## Li₂CS₂O (#9)
DFT (PBE) results
remark: doubtful: it includes the strain energy of another functional's geometry
Li₂CO₃–Li₂CS₃ mixing energy (C2/c endmembers as reference): 46.45 meV per atom

## W₃Ge₂Si₄ (100) surface (#12), 11.9 Å film
DFT (PBEsol) results
γ_surf: 2.7 J/m2

## chalcopyrite AgGaS2 (I-42d), neutral Ag vacancy, 32-atom cell
LAK results
calculated max. energy gap near EF: 1.923 eV
calculated occupied-unoccupied gap: 0.000 eV
experiment: undoped AgGaS2 (chalcopyrite, I-42d): band gap = 2.73 eV (300 K)

## NiTe (nickel telluride) (#166), sheet, 1 layer
LDA (VWN) results
near-Fermi-level density of states (DOS, window half-width ≈ 0.2 eV): 0.818 states/eV per atom

## WTi₃Si₄ (tungsten titanium silicide) (#25)
r2SCAN+rVV10 results
near-Fermi-level density of states (DOS, window half-width ≈ 0.4 eV): 0.501 states/eV per atom

## SnSi₃ (tin silicide) (#164)
DFT (PBE) results
V/N: 24 Å3/atom

## InGaAsSb (#160)
DFT (PBE) results
V/N: 30 Å3/atom

## intermetallic FeCoPtNi (#8)
PET-OMat-S (machine-learned potential) results
modulus of rigidity (Hill average): 82.45 GPa
Hill Young's modulus EH: 210.2 GPa
maximum zone-centre phonon frequency ω_max of the modelled cell: 264.6 cm⁻¹
FePt₂Ni–FeCo₂Ni mixing energy (Pmm2 endmembers as reference): -16.25 meV per atom

## Cd₃S₂Te (#156), Bi_{Te}, under -3% of biaxial strain in the (0001) plane (on the ordered crystal's own axes), 1 in 4
DFT-LDA results
remark: doubtful: the moment doesn't fit the electron count, so bands are partly filled on this k-mesh
calculated occupied-unoccupied gap: 0.000 eV

## 12R-PbI₂ (#166), sheet, 2 layers
PBE+D3(BJ) results
cleavage energy: 0.2 J/m2

## Al₂SeS (#160), sheet, 3 layers
DFT-LDA results
remark: doubtful
electron affinity χ: 4.5 eV

## Si₃CGe₂ (#8), P_{C} (site 1 of 2), 1 in 6
DFT (PBEsol) results
near-Fermi-level density of states (DOS, window half-width ≈ 0.4 eV): 0.145 states/eV per atom